First-principles data

Within PBEsol + Boltzmann transport with a constant mean free path, BaPtGe3 (barium platinum germanide) (space group I4mm) (r2SCAN-relaxed structure) (remark: the same calculation in r2SCAN missed its lab check; a component's sign depends on the scattering that is assumed) is found to have an ordinary weak-field Hall coefficient at 295 K (negative if electron-like) (field along a) of 0.127 ×10⁻¹⁰ m³/C, an ordinary weak-field Hall coefficient at 295 K (negative if electron-like) (field along c) of 4.39 ×10⁻¹⁰ m³/C and an ordinary weak-field Hall coefficient at 295 K (negative if electron-like) (averaged over directions) of 1.55 ×10⁻¹⁰ m³/C.
Within r²SCAN + Boltzmann transport with a constant relaxation time, K4Au7Ge2 (potassium gold germanide) (space group R-3m) (r2SCAN-relaxed structure) (remark: this method missed its lab check on Hall coefficients for a constant mean free path) is found to have an ordinary weak-field Hall coefficient at 295 K (negative if electron-like) (field along a) of -3.00 ×10⁻¹⁰ m³/C, an ordinary weak-field Hall coefficient at 295 K (negative if electron-like) (field along c) of -24.0 ×10⁻¹⁰ m³/C and an ordinary weak-field Hall coefficient at 295 K (negative if electron-like) (averaged over directions) of -10.0 ×10⁻¹⁰ m³/C.
Within PBEsol + Boltzmann transport with a constant relaxation time, ZrPtSi (zirconium platinum silicide) (space group Pnma) (r2SCAN-relaxed structure, b < a < c) (remark: the same calculation in r2SCAN missed its lab check on Hall coefficients for a constant mean free path; the mean Hall coefficient's sign depends on the scattering that is assumed) is found to have an ordinary weak-field Hall coefficient at 295 K (negative if electron-like) (field along a) of -153 ×10⁻¹⁰ m³/C, an ordinary weak-field Hall coefficient at 295 K (negative if electron-like) (field along b) of 34.5 ×10⁻¹⁰ m³/C, an ordinary weak-field Hall coefficient at 295 K (negative if electron-like) (field along c) of 20.6 ×10⁻¹⁰ m³/C and an ordinary weak-field Hall coefficient at 295 K (negative if electron-like) (averaged over directions) of -32.7 ×10⁻¹⁰ m³/C.
MgPt5P (magnesium platinum phosphide) (space group P4/mmm) (r2SCAN-relaxed structure) was studied in HSE06 + Boltzmann transport with a constant relaxation time (remark: the same calculation in r2SCAN missed its lab check on Hall coefficients for a constant mean free path), where its ordinary weak-field Hall coefficient at 295 K (negative if electron-like) (field along a) equals 3.98 ×10⁻¹⁰ m³/C, its ordinary weak-field Hall coefficient at 295 K (negative if electron-like) (field along c) equals 1.17 ×10⁻¹⁰ m³/C and its ordinary weak-field Hall coefficient at 295 K (negative if electron-like) (averaged over directions) equals 3.04 ×10⁻¹⁰ m³/C.